According to r2SCAN, the LaNiPdSi₂(101) surface [I4̄m2] (top layer a half layer of La, then Ni) has an electron work function of 2.6 eV.